DFT results

Crystal  System  Theory  Remark  Result
clean (0001) surface of β-Si3N4  C atom (in C12H9Co2O6; bonded to O and Co; C-O 1.14 Å, C-Co 1.77 Å; one of 3 alike) of reacted dicobalt hexacarbonyl tert-butylacetylene (split into C12H9Co2O6 (on N and Si) and H (on N)), coverage 0.67 per nm²  r2SCAN ΔSCF on r2SCAN+rVV10 geometries  its lab check passed, but had no case like this; the surface is metastable, as it has a lower form; other products may be lower; less sure, as electrons probably drifted into a level that the hole pulls down  C 1s binding energy (referenced to the vacuum level of the adsorbate-free surface, calibrated to one measured line) 292.09 eV
amorphous Ga-Zn-O with Ga:Zn = 2:1  O atom (bonded to 3 Ga; 3.87 Å from the defect) at interstitial H (charge -1; as a hydroxyl; nearest metals Zn at 2.3 Å, Ga at 2.4 Å, Ga at 2.5 Å, Zn at 2.6 Å and Ga at 3.3 Å)  r2SCAN meta-GGA  such values missed their lab check; a learned potential made the glass; it may ionize in a larger cell; metals trap two of the electrons  ¹⁷O C_Q 4.92 MHz; η (EFG) 0.20
amorphous In-Ga-Zn oxide (In:Ga:Zn = 2:1:3)  O atom (bonded to 1 In and 2 Zn; 3.74 Å from the defect) at an O vacancy with one H 3.6 Å away (charge -1; as H on metal; the missing O was bonded to 1 In, 2 Ga and 1 Zn; the metals nearest to the vacant site are Ga at 1.3 Å, In at 1.7 Å, Zn at 2.7 Å, Ga at 3.1 Å and Zn at 3.3 Å)  LAK on r2SCAN geometries  such values missed their lab check; a learned potential made the glass; metals trap two of the electrons, and in HSE06 such forms are almost never as stable as charge +1  ¹⁷O C_Q 4.30 MHz
a Ga dangling bond (backed by three N) near the interface of Al2SiO5 on GaN(0001)  0.9 Å into the GaN from interface 1, the Ga face, (0001), of GaN against Al2SiO5, total charge 0, reaction: Ga-H → bare Ga + H on a nearby anion  r2SCAN meta-GGA  one path at one site in one model; the products have a lower arrangement; not checked against measurements  reverse reaction barrier 0.10 eV; total-energy change from initial to final state 1.96 eV